{"formula": "SiGe₇", "sg": "#215", "xc": "PBEsol", "E_form [eV/atom]": 0.0}
{"formula": "TiNbGe4", "sg": "F222", "xc": "PET-OMAD-S (machine-learned potential)", "E_form [eV/atom]": -0.5}
{"formula": "W₃MoSe₃S₃Te₂", "sg": "#6", "xc": "PBE+D3(BJ)", "E_form [eV/atom]": -0.6}
{"formula": "CsNaCl₂", "sg": "#166", "xc": "PBE", "E_form [eV/atom]": -1.9}
{"formula": "SrRu2As2", "sg": "I4/mmm", "xc": "PBEsol", "E_form [eV/atom]": -0.7}
{"formula": "InSe", "sg": "R3m", "xc": "PET-MAD-S 1.6+D3(BJ) (machine-learned potential)", "E_form [eV/atom]": -0.7, "expt.": "formation enthalpy -118 kJ/mol (rhombohedral, 298 K)"}
{"formula": "2H-VS2", "sg": "P63/mmc", "case": "sheet, 1 layer", "xc": "SevenNet-0 (machine-learned potential)", "remark": "doubtful: it includes the strain energy of another functional's geometry", "E_form [eV/atom]": -0.8}
{"formula": "SbNbO₄", "sg": "#31", "xc": "MACE-MPA-0+D3(BJ) (machine-learned potential)", "E_form [eV/atom]": -2.2}